amorphous Ge$_{15}$Te$_{15}$S$_{70}$ / r²SCAN+rVV10 (remark: a learned potential made the glass) / harmonic specific heat at 500 K 0.456 J/(g K) / harmonic specific heat at 600 K 0.461 J/(g K)
amorphous 55Ta$_{2}$O$_{5}$·45ZrO$_{2}$ / r²SCAN+rVV10 (remark: a learned potential made the glass) / harmonic specific heat at 500 K 0.383 J/(g K) / harmonic specific heat at 600 K 0.397 J/(g K)
amorphous Ge$_{9}$Sb$_{15}$Te$_{56}$S$_{20}$ / r²SCAN+rVV10 (remark: a learned potential made the glass) / harmonic specific heat at 500 K 0.239 J/(g K) / harmonic specific heat at 600 K 0.240 J/(g K)
amorphous Ga$_{28}$Sb$_{27}$Te$_{39}$Se$_{6}$ / r²SCAN+rVV10 (remark: a learned potential made the glass) / harmonic specific heat at 100 K 0.181 J/(g K) / harmonic specific heat at 150 K 0.206 J/(g K) / harmonic specific heat at 200 K 0.217 J/(g K) / harmonic specific heat at 250 K 0.223 J/(g K) / harmonic specific heat at 300 K 0.226 J/(g K) / harmonic specific heat at 400 K 0.229 J/(g K)
amorphous (SiO$_{2}$)$_{0.821}$(GeO$_{2}$)$_{0.126}$(Al$_{2}$O$_{3}$)$_{0.053}$ / r²SCAN+rVV10 (remark: a learned potential made the glass) / harmonic specific heat at 100 K 0.254 J/(g K) / harmonic specific heat at 150 K 0.394 J/(g K) / harmonic specific heat at 200 K 0.511 J/(g K) / harmonic specific heat at 250 K 0.609 J/(g K) / harmonic specific heat at 300 K 0.691 J/(g K) / harmonic specific heat at 400 K 0.816 J/(g K)
amorphous Ta48Al27Hf25 oxide / r²SCAN+rVV10 (remark: a learned potential made the glass) / harmonic specific heat at 500 K 0.391 J/(g K) / harmonic specific heat at 600 K 0.407 J/(g K)
amorphous 54ZnO·26GeO$_{2}$·20WO$_{3}$ / r²SCAN+rVV10 (remark: a learned potential made the glass) / harmonic specific heat at 100 K 0.201 J/(g K) / harmonic specific heat at 150 K 0.282 J/(g K) / harmonic specific heat at 200 K 0.342 J/(g K) / harmonic specific heat at 250 K 0.388 J/(g K) / harmonic specific heat at 300 K 0.422 J/(g K) / harmonic specific heat at 400 K 0.469 J/(g K)
amorphous Ta43Zr35La22 oxide / r²SCAN+rVV10 (remark: a learned potential made the glass) / harmonic specific heat at 100 K 0.147 J/(g K) / harmonic specific heat at 150 K 0.217 J/(g K) / harmonic specific heat at 200 K 0.271 J/(g K) / harmonic specific heat at 250 K 0.310 J/(g K) / harmonic specific heat at 300 K 0.339 J/(g K) / harmonic specific heat at 400 K 0.377 J/(g K)
amorphous Si76La18Al6 oxynitride with 59% N / r²SCAN+rVV10 (remark: a learned potential made the glass) / harmonic specific heat at 500 K 0.705 J/(g K) / harmonic specific heat at 600 K 0.749 J/(g K)
amorphous Ti76La24 oxide / r²SCAN+rVV10 (remark: a learned potential made the glass) / harmonic specific heat at 500 K 0.641 J/(g K) / harmonic specific heat at 600 K 0.664 J/(g K)
amorphous Fe$_{58}$Ta$_{16}$B$_{26}$ / r2SCAN (remark: a learned potential made the glass) / harmonic specific heat at 500 K 0.363 J/(g K) / harmonic specific heat at 600 K 0.371 J/(g K)
amorphous Ge$_{7}$Sb$_{10}$Se$_{83}$ / r²SCAN+rVV10 (remark: a learned potential made the glass) / harmonic specific heat at 100 K 0.219 J/(g K) / harmonic specific heat at 150 K 0.255 J/(g K) / harmonic specific heat at 200 K 0.273 J/(g K) / harmonic specific heat at 250 K 0.282 J/(g K) / harmonic specific heat at 300 K 0.288 J/(g K) / harmonic specific heat at 400 K 0.293 J/(g K)
an amorphous solid of 100.0% C by atoms, at 2.3 g/cm³ / r²SCAN+rVV10 (remark: a learned potential made the glass) / harmonic specific heat at 500 K 1.27 J/(g K) / harmonic specific heat at 600 K 1.44 J/(g K)
amorphous 65.6ZnO·31.8SnO$_{2}$·2.6Ga$_{2}$O$_{3}$ / r²SCAN+rVV10 (remark: a learned potential made the glass) / harmonic specific heat at 500 K 0.510 J/(g K) / harmonic specific heat at 600 K 0.525 J/(g K)
amorphous Zr57Mg43 oxide / r²SCAN+rVV10 (remark: a learned potential made the glass) / harmonic specific heat at 100 K 0.198 J/(g K) / harmonic specific heat at 150 K 0.325 J/(g K) / harmonic specific heat at 200 K 0.425 J/(g K) / harmonic specific heat at 250 K 0.499 J/(g K) / harmonic specific heat at 300 K 0.552 J/(g K) / harmonic specific heat at 400 K 0.618 J/(g K)
amorphous Sb$_{45}$Te$_{55}$ / r²SCAN+rVV10 (remark: a learned potential made the glass) / harmonic specific heat at 100 K 0.169 J/(g K) / harmonic specific heat at 150 K 0.185 J/(g K) / harmonic specific heat at 200 K 0.191 J/(g K) / harmonic specific heat at 250 K 0.194 J/(g K) / harmonic specific heat at 300 K 0.196 J/(g K) / harmonic specific heat at 400 K 0.197 J/(g K)
amorphous Si62H24N7O7 at 2.115 g/cm³ / r²SCAN+rVV10 (remark: a learned potential made the glass; the alloy has partly unmixed) / harmonic specific heat at 500 K 1.00 J/(g K) / harmonic specific heat at 600 K 1.05 J/(g K)
amorphous Co$_{72}$B$_{9}$P$_{19}$ / r2SCAN (remark: a learned potential made the glass) / harmonic specific heat at 500 K 0.480 J/(g K) / harmonic specific heat at 600 K 0.488 J/(g K)
amorphous (TiO$_{2}$)$_{0.92}$(HfO$_{2}$)$_{0.08}$ / r²SCAN+rVV10 (remark: a learned potential made the glass) / harmonic specific heat at 500 K 0.728 J/(g K) / harmonic specific heat at 600 K 0.755 J/(g K)
amorphous Co45B27Y18Fe10 / r2SCAN (remark: a learned potential made the glass) / harmonic specific heat at 100 K 0.223 J/(g K) / harmonic specific heat at 150 K 0.306 J/(g K) / harmonic specific heat at 200 K 0.358 J/(g K) / harmonic specific heat at 250 K 0.392 J/(g K) / harmonic specific heat at 300 K 0.416 J/(g K) / harmonic specific heat at 400 K 0.443 J/(g K)
amorphous Al52Si35Hf13 oxynitride with 50% N / r²SCAN+rVV10 (remark: a learned potential made the glass) / harmonic specific heat at 500 K 0.715 J/(g K) / harmonic specific heat at 600 K 0.757 J/(g K)
amorphous Ge$_{42}$Se$_{58}$ / r²SCAN+rVV10 (remark: a learned potential made the glass) / harmonic specific heat at 500 K 0.320 J/(g K) / harmonic specific heat at 600 K 0.322 J/(g K)
amorphous Ge39Sb28Se20Te13 / r²SCAN+rVV10 (remark: a learned potential made the glass) / harmonic specific heat at 500 K 0.259 J/(g K) / harmonic specific heat at 600 K 0.260 J/(g K)
amorphous Co$_{61}$Ta$_{18}$P$_{21}$ / r2SCAN (remark: a learned potential made the glass) / harmonic specific heat at 500 K 0.320 J/(g K) / harmonic specific heat at 600 K 0.323 J/(g K)